Computed values

Task: estimate the DFT (PBE) result for N$_{O}$ (site 2 of 2) in BaZrO$_{3}$ (Cmmm) (+0.8% equibiaxial strain parallel to (110), N doping level 4.17%).
Answer: M$_{tot}$ per cell 0.999 Bohr magnetons and maximum local spin moment 0.467 Bohr magnetons

Task: estimate the DFT (PBE) result for the (001) surface of CoPtSi2 (P21) (9.6 Å film).
Answer: mean NN distance 2.351 angstrom, separation of the film's two opposite outermost atomic planes 8.565 angstrom and shortest interatomic distance 2.285 angstrom

Q: What does optB88-vdW give for a two-dimensional crystal of ordered In$_{0.5}$Ga$_{0.5}$Se (R3m) (1L nanosheet) (remark: doubtful)?
A: The ionisation energy is 6.17 eV.

Q: What does WC give for the (010) surface of orthorhombic NiGe (Pnma) (5.1 Å film)?
A: The workfunction is 4.38 eV.

Q: What does SevenNet-0 (machine-learned potential) give for the (10-11) surface of Ta2VN3 (P-62m) (9.6 Å film)?
A: The specific surface energy is 1.19 J/m².

Task: estimate the PET-OMat-S (machine-learned potential) result for zinc-blende Sn$_{0.5}$Ge$_{0.5}$.
Answer: ΔE$_{f}$ 0.03 eV atom⁻¹

Task: estimate the DFT (PBE) result for the (11-20) surface of Sc2TaNbN4 (P-6m2) (7.7 Å film).
Answer: specific surface energy 2.81 J/m²

Task: estimate the DFT (PBE) result for NaBiTi$_{2}$O$_{6}$ (R3) (remark: doubtful: it includes the strain energy of another functional's geometry).
Answer: ΔE$_{f}$ -2.40 eV atom⁻¹

Task: estimate the DFT (PBEsol) result for a CuAl$_{7}$(110) slab (Pmmm) (film thickness 9.1 Å).
Answer: workfunction 4.11 eV

Q: What does DFT (PBEsol) give for V$_{Al}^{×}$ (site 1 of 3) in Ag$_{2}$Al$_{5}$ (R$\bar{3}$m) (periodic cell with 28 atoms)?
A: The DOS near E$_{F}$ (about ±0.4 eV) is 0.327 states/eV per atom.

Task: estimate the r2SCAN meta-GGA result for Cd substituting for In in ScInSi2O7 (C2) (1 in 4).
Answer: M$_{tot}$ per cell 1 Bohr magnetons and maximum local spin moment 0.141 Bohr magnetons

Task: estimate the DFT (PBEsol) result for InAl$_{2}$As$_{3}$ (P3m1).
Answer: calculated widest band gap in the vicinity of the Fermi level 0.795 eV and calculated E$_{gap}$ (HOMO-LUMO) 0.795 eV